Crystal & Case & Theory & Remark & Result \\
\hline
free-standing (210) slab of antipolar orthorhombic (Pbca) HfO2 with 8 cation layers & indices for (a, b, c) = (10.0, 5.2, 5.0) Å, 3 H2O(ads) per 73 Å² on each side & one-shot HSE06 on r²SCAN+rVV10 orbitals and geometries & the same calculation in r2SCAN+rVV10 missed its lab check & surface energy γ (mean of both faces, relative to the crystal and free H2O at 0 K) 0.47 J/m2; adsorption energy per H2O relative to the bare film (negative if favorable) -1.792 eV \\
free-standing (101) slab of tetragonal (P42/nmc) Hf0.5Zr0.5O2 with 5 cation layers & indices based on a 3.6 × 3.6 × 5.2 Å unit cell, layered Hf/Zr ordering, 3 adsorbed HCl per face, 45 Å² surface cell & r²SCAN+rVV10 & not checked against measurements; it may have no barrier to the lower form; only metastable & surface energy γ (mean of both faces, relative to the crystal and free HCl at 0 K) -0.09 J/m2; energy relative to the most stable structure found for this film 18 meV per cation \\